We ran GGA-PBEsol on HfTi2Rh4In (C2/m) and found that its N(E) within ~0.4 eV of EF is 0.834 states/eV per atom.
We ran HISS on the neutral point defect Ir(i) in Y2IrNi3As4 (P-4m2) (30 atoms/cell) (remark: doubtful: a label or description may not fit the structure that was computed) and found that its N(E) within ~0.4 eV of EF is 0.276 states/eV per atom.
We ran LDA on the neutral point defect Si(Ge) (site 3 of 3) in Co8Ge5Si3 (R3) (32 atoms/cell) and found that its N(E) within ~0.4 eV of EF is 0.556 states/eV per atom.
When the point defect Li(Zn) in Mg2Cu3Zn (P6_3/mmc) (1-in-6 replacement) is calculated with r²SCAN, the N(E) within ~0.4 eV of EF is 0.333 states/eV per atom.
When the point defect Co(Cr) in Hf2CrN3 (P-3m1) (1-in-8 replacement) is calculated with r²SCAN, the N(E) within ~0.4 eV of EF is 0.251 states/eV per atom, the spin polarisation in the vicinity of the Fermi level is -25.16 % and the largest on-site spin moment is 2.266 Bohr magnetons.
When the point defect Ni(Rh) in Mn3RhN (P-4m2) (1-in-8 replacement) is calculated with r²SCAN, the N(E) within ~0.4 eV of EF is 0.445 states/eV per atom, the total magnetization of the cell is 0.062 Bohr magnetons, the largest on-site spin moment is 3.336 Bohr magnetons and the spin polarisation in the vicinity of the Fermi level is 0.33 %.
When the point defect Cd(Al) (next to 8 Al, 2 Nb, 1 Ta and 1 W) in TaNbWAl9 (Fmm2) (1-in-27 replacement) is calculated with HSEsol, the N(E) within ~0.4 eV of EF is 0.197 states/eV per atom.
When LaAu3 (P6_3/mmc) is calculated with HSEsol, the N(E) within ~0.4 eV of EF is 0.337 states/eV per atom, the Voigt–Reuss–Hill shear modulus is 22.14 GPa, the VRH Young's modulus is 61.64 GPa, the c11 is 101.9 GPa, the c12 is 80.20 GPa and the c13 is 87.76 GPa.
We ran r²SCAN+D3(BJ) on a neutral Zn-on-Ru antisite in TiRuRhZn (P4mm) (32-atom cell) and found that its N(E) within ~0.4 eV of EF is 0.396 states/eV per atom.
When Ti2WCo3Al3 (Amm2) is calculated with HSE, the N(E) within ~0.4 eV of EF is 0.448 states/eV per atom.
When the point defect Bi(Si) (site 8 of 8) in Si4CGe3 (Pmm2) (dopant: Bi, 12.5%) is calculated with GGA-PBEsol, the N(E) within ~0.4 eV of EF is 0.231 states/eV per atom.
When the point defect Ga(As) in Pt5NiAs (Pmmm) (1-in-4 replacement) is calculated with HSEsol, the N(E) within ~0.4 eV of EF is 0.398 states/eV per atom, the total magnetization of the cell is 0.000 Bohr magnetons and the largest on-site spin moment is 1.574 Bohr magnetons.
We ran HSE on the neutral point defect V(Sc) (site 1 of 5) in MgSc14Hf (P4/mmm) (32 atoms/cell) and found that its N(E) within ~0.4 eV of EF is 1.206 states/eV per atom.
When the point defect Cd(Al) (site 1 of 6) in RuCu3Al6 (P3m1) (1-in-18 replacement) is calculated with OFR2, the N(E) within ~0.4 eV of EF is 0.234 states/eV per atom.
We ran r²SCAN on fluorite-type PtSn2 (Fm-3m) and found that its N(E) within ~0.4 eV of EF is 0.324 states/eV per atom.
When Zn3Ga3Al (R-3) is calculated with HSE12, the N(E) within ~0.4 eV of EF is 0.226 states/eV per atom.